Formula; Space group; Case; Functional; Remark; Result
hexagonal SrBa3; P-6m2; -; vdW-DF3-opt1; -; heat of formation 0.01 eV per atom
Tl2PbCl4; C2/m; -; HSE06; -; volume per atom 36.3 Å³ per atom
triclinic VKOBr3Cl; P1; -; DD-PBE0+SOC; -; computed bandgap energy 2.40 eV
hexagonal AgGeSb; P63mc; -; r2SCAN; -; softest optical mode frequency at q = 0 (negative if unstable) 29.49 1/cm
rhombohedral Al4InPSb4; R3m; -; MACE-MPA-0 (machine-learned potential); -; "Voigt–Reuss–Hill shear modulus 22.99 GPa; VRH Young's modulus 60.14 GPa; stiffness matrix element C11 85.47 GPa; stiffness matrix element C12 35.67 GPa; stiffness matrix element C13 32.25 GPa; stiffness matrix element C33 99.63 GPa"
cubic In4P3Sb; P-43m; -; GFN1-xTB (tight binding); without LO-TO splitting; maximum zone-center phonon frequency (no LO-TO splitting) 325 1/cm
tetragonal AuCaSrBa2; P4/mmm; -; r2SCAN+SOC; -; density of states within about 0.2 eV of the Fermi energy 0.816 states/eV per atom
monoclinic ScCd2NaSe3S; Cm; -; WC; -; computed smallest direct gap 1.913 eV
tetragonal MgCa4La; P4/mmm; with the lattice vectors of SrCa4Mg; PBEsol; -; "phonon-induced electrical resistivity parallel to the basal plane at room temperature 64.15 μΩ cm; c-axis electron-phonon resistivity at room temperature 201.6 μΩ cm; electron-phonon coupling constant λ 0.794; mean free path le of conduction electrons at room temperature 3.507 nm"
normal spinel magnesium orthostannate; -; -; rigid-ion Morse (force field); -; volume per atom 11.6 Å³ per atom
rhombohedral WRb3O3F3; R3; +3% [1-100]/[11-20] shear strain; r2SCAN; -; static dielectric constant κ 7.3
cubic Zn2HfMg; Fm-3m; -; PBEsol; -; heat of formation -0.14 eV per atom
AgNiAu3Sn; R3m; -; PBEsol; -; volume per atom 17.6 Å³ per atom
triclinic Al2Sr2Si2P3N3; P1; -; PBEsol; -; static dielectric constant κ 15.1
hexagonal RhIr; P-6m2; -; PBEsol+DMFT; -; "largest long-lived d-shell local moment in the paramagnetic state 0.139 μ_B; largest instantaneous d-electron local moment 1.315 μ_B; effective mass enhancement 1.118"
orthorhombic HgZnCu4Cd2Ba2; C222; -; PET-MAD-S 1.6 (machine-learned potential); -; heat of formation -0.12 eV per atom
orthorhombic cobalt monogermanide; Pnma; biaxially strained by -3% in the (010) plane; MS-B86bl; -; density of states within about 0.2 eV of the Fermi energy 0.755 states/eV per atom
tetragonal CuPd2V; P4/mmm; -; PBEsol; without LO-TO splitting; maximum zone-center phonon frequency (no LO-TO splitting) 266 1/cm
Ba2In2O5; Ima2; -; r2SCAN; -; "softest optical mode frequency at q = 0 (negative if unstable) 79.64 1/cm; ε∞ (isotropic average) 4.164; mean long-wavelength refractive index 2.041"
tetragonal PdRh2Zr; P4/mmm; with the lattice vectors of TiRh2Pd; PBEsol; -; intrinsic resistivity at 300 K 9.1 μΩ cm
PbZn5S4Te2; Cm; -; PBEsol+D3; doubtful: it includes the strain energy of another functional's geometry; heat of formation -0.46 eV per atom
tetragonal B2SbAs; P-4m2; -; WC; -; enthalpy of mixing ΔH_mix from the F-43m end members BAs and BSb 59.30 meV per atom
trigonal AlPbCsCl6; P312; -; DD-r2SCANH; -; computed bandgap energy 6.79 eV
monoclinic Ga2Na2O2SSe; Pm; biaxially strained by -1% in the (001) plane; HISS; -; computed bandgap energy 4.04 eV